| compound | system | functional | remark | ΔZPE of the diffusion activation energy [eV] |
|---|---|---|---|---|
| one additional F atom incorporated in an amorphous Ru₇₀Ta₃₀ matrix | averaged over cells | r²SCAN | not checked against measurements; the glass itself settled at a site, which makes this unsure; a most stable site has a host atom moved to another place, and a lower one may have been missed; an unconverged hop may be higher; a learned potential made the glass | -0.01 |